(111) surface of iridium with 25% of its fcc hollows occupied by oxygen in a 2×2 superstructure, C atom (in C3H5O; bonded to 3 H and C) of reacted EtCOOH (split into C3H5O (on Ir and O) and OH (on Ir)), coverage 0.98 per nm² by r2SCAN ΔSCF on r2SCAN+rVV10 geometries (remark: its lab check passed, but had no case like this; other products may be lower; the hole is probably overscreened in this small cell) → core-level C 1s binding energy (from the Fermi level, calibrated to one measured line) 284.39 eV